Computed values

At the r2SCAN shifted to the HSE06 gap level, CsTl2Sc3F12 in R-3m shows a direct absorption edge (α = 1 μm⁻¹) of 6.80 eV, a calculated absorption edge offset above Eg of 0.32 eV, a direct absorption edge (α = 10 μm⁻¹) of 6.87 eV, an α at 589 nm (direct transitions only) of 0.00 per μm and an ideal solar conversion efficiency of a 0.5 micron thick PV cell without phonon-assisted absorption of 0.0 %.
According to r2SCAN shifted to the HSE06 gap + spin-orbit coupling, Bi2TiO5 in C2/c has a direct absorption edge (α = 1 μm⁻¹) of 3.66 eV, a calculated absorption edge offset above Eg of 0.04 eV, a direct absorption edge (α = 10 μm⁻¹) of 3.92 eV, an α at 589 nm (direct transitions only) of 0.00 per μm and an ideal solar conversion efficiency of a 0.5 micron thick PV cell without phonon-assisted absorption of 0.6 %.
At the r2SCAN+rVV10 shifted to the HSE06 gap level, Na2ReBr6 in R-3 shows a direct absorption edge (α = 1 μm⁻¹) of 2.94 eV, a calculated absorption edge offset above Eg of 0.18 eV, a direct absorption edge (α = 10 μm⁻¹) of 3.12 eV, an α at 589 nm (direct transitions only) of 0.00 per μm and an ideal solar conversion efficiency of a 0.5 micron thick PV cell without phonon-assisted absorption of 4.5 %.
According to r2SCAN shifted to the HSE06 gap, Sr3LaTa3O12 in R3m has a direct absorption edge (α = 1 μm⁻¹) of 5.13 eV, a calculated absorption edge offset above Eg of 0.35 eV, a direct absorption edge (α = 10 μm⁻¹) of 5.46 eV, an α at 589 nm (direct transitions only) of 0.00 per μm and an ideal solar conversion efficiency of a 0.5 micron thick PV cell without phonon-assisted absorption of 0.0 %.